Si2H6 adsorbed on Ru(10-15) precovered with 2.4 Me-amd per nm², 1.69 nm² cell, Me-amd: N,N'-dimethylacetamidinate
functional: rev-vdW-DF2
remark: an adsorbate has partly split; an adsorbed state may be short-lived; it may split as it lands
net charge of the adsorbed species by Bader analysis: 0.28 e
ΔΦ (after minus before adsorption): 0.10 eV
highest unscaled harmonic adsorbate frequency ω_max: 2061 1/cm

CH₃CHI(ads) on Ir(111) (1.9 CH3C5H4/nm² preadsorbed), 1.61 nm² cell
functional: rev-vdW-DF2
net charge of the adsorbed species by Bader analysis: -0.10 e
ΔΦ (after minus before adsorption): -0.14 eV
highest unscaled harmonic adsorbate frequency ω_max: 2983 1/cm

CF₂C(O)O adsorbed on the Rh(100) surface
functional: rev-vdW-DF2
net charge of the adsorbed species by Bader analysis: -0.84 e
ΔWF on adsorption, 1.16 nm² per adsorbate: 0.29 eV
highest unscaled harmonic adsorbate frequency ω_max: 1381 1/cm

CH3O adsorbed on Mo(321) precovered with 7.2 Cl per nm², 1.11 nm² cell
functional: rev-vdW-DF2
net charge of the adsorbed species by Bader analysis: -0.53 e
ΔΦ (after minus before adsorption): -0.30 eV
highest unscaled harmonic adsorbate frequency ω_max: 3030 1/cm